formula  symmetry  case  method  remark  isotropic ²⁹Si hyperfine coupling a [MHz]  axial ²⁹Si hyperfine coupling b (A∥ = a + 2b) [MHz]
α-quartz SiO2  P3221  B on Si's site next to Sn on Si's site, charge 0, spin 1/2, about C1 symmetry, nucleus: Si with 4 O at 1.60 to 1.65 Å, 3.11 Å from the atom with the most spin  PBEsol on HSE06 geometries  the isotropic part lacks core polarization  13.4  -0.66
diamond cubic Si  Fd-3m  Sb–vacancy pair (Sb_Si–V_Si), charge 0, spin 1/2, about Cs symmetry, nucleus: Si with 3 Si at 2.36 to 2.50 Å, 3.67 Å from the atom with the most spin, mean of 2 alike  r²SCAN on HSE06 geometries  the ground state is unsure; the isotropic part lacks core polarization  -18.0  -1.13